Computed values

* LaYCu₄ [Immm, No. 71], (011) facet: r2SCAN meta-GGA surface energy 1.06 J/m²
* ordered GeTe₀.₄S₁.₆ [I4̄, No. 82], neutral missing Ge atom (v_Ge): r2SCAN meta-GGA change of the net moment by a vacancy 0.00 μB
* TaPd9In2 [P4/mmm]: r2SCAN meta-GGA density 12.05 g/cm³, energy above competing phases -5 meV/atom, cohesive energy 4.67 eV/atom, states at Fermi level 0.25 per eV per atom
* Hf₃SbN₃ [C2/m, No. 12]: r2SCAN meta-GGA energy of formation -1.55 eV per atom
* IrSiTe₃ [P3̄1m, No. 162], (0001) facet: r²SCAN+rVV10 ionization potential 5.14 eV
* Ga₂Mo₃O₁₂ [Pbcn, No. 60]: r2SCAN meta-GGA volume 15.9 Å³ per atom
* Gd₃Y₅O₁₂ [P1, No. 1]: r2SCAN meta-GGA (remark: the magnetic order is undecided) largest atomic moment 6.85 μB, magnetisation 0.27 T, lead of parallel spins over the best other order -2 meV per magnetic atom
* Sc3NiZn2N [Fd-3m]: r2SCAN meta-GGA calculated band gap 0.00 eV
* HfN [P6₃/mmc, No. 194]: r2SCAN meta-GGA energy of formation -1.92 eV per atom [experiment: HfN (Fm-3m): formation enthalpy -374 kJ/mol (298 K)]
* TiVN₂ [R3̄m, No. 166]: r2SCAN meta-GGA mean surface energy of the equilibrium shape 1.52 J/m², flatness of the equilibrium shape 1.02, elongation of the equilibrium shape 1, sphericity of the equilibrium shape 0.81, formation energy of a 5 nm particle -1.491 eV per atom
* WSi₂O₇ [Pmma, No. 51]: HSE06 hybrid DFT calculated least direct gap 4.59 eV
* MgSc₆Hf(AsO₄)₈ [I4̄2m, No. 121]: r2SCAN meta-GGA density 4.76 g/cm³, energy above competing phases 5 meV/atom, cohesive energy 5.46 eV/atom
* NaZr₈TaC₈Sb₂ [P3m1, No. 156], neutral missing Na atom (v_Na): r2SCAN meta-GGA change of the net moment by a vacancy 0.00 μB
* NaCa₂SmS₄ [Cmmm, No. 65]: r2SCAN meta-GGA (remark: 4f levels left out) calculated least direct gap 2.65 eV, calculated band gap with spin-orbit coupling 2.55 eV
* InGaI₃ [R3̄, No. 148]: r²SCAN+rVV10 volume 40.3 Å³ per atom
* CrB-type NbB [Cmcm, No. 63], (010) facet: r2SCAN meta-GGA (remark: on (010), nearest to Nb) barrier to splitting adsorbed NH3 in r2SCAN 0.50 eV, transition-state energy for splitting NH3 in r2SCAN -0.66 eV, energy of NH3's fragments side by side in r2SCAN -2.63 eV
* ordered Mg₀.₅Zn₀.₅O [P4/mmm, No. 123]: G0W0 with the Bethe-Salpeter equation (from r²SCAN) (remark: estimated for the indirect exciton, with the direct one at 5.25 eV) calculated optical gap by G0W0 and the Bethe-Salpeter equation 3.94 eV [experiment: Mg0.5Zn0.5O (alloy): band gap 4.5 eV (film, metastable solid solution)]
* NiAs-type MgSe [P63/mmc]: r2SCAN meta-GGA binding energy of a hydrogen-like donor 28.0 meV, orbital radius of a hydrogen-like donor 17.1 Å, static permittivity that screens a point charge 14.9
* Ca₁₅PoS₁₄ [P6₃/mmc, No. 194], neutral missing S atom (v_S), at the S-rich extreme: r2SCAN meta-GGA defect formation energy 5.37 eV
* Sc15CmO24 [R-3]: HSE06 hybrid DFT calculated least direct gap 4.66 eV
* Y₂AlN [Cmcm, No. 63]: r2SCAN meta-GGA density 4.68 g/cm³, energy above competing phases 113 meV/atom, cohesive energy 5.29 eV/atom, states at Fermi level 0.35 per eV per atom
* CoTcN2 [P-6m2]: r2SCAN meta-GGA density 7.38 g/cm³, energy above competing phases 98 meV/atom, cohesive energy 5.13 eV/atom
* BaPd₂Sn [Pnma, No. 62]: r2SCAN meta-GGA energy of formation -0.73 eV per atom
* TiFeNi₄Al₂ [P4/mmm, No. 123], (112) facet: r2SCAN meta-GGA work function 4.55 eV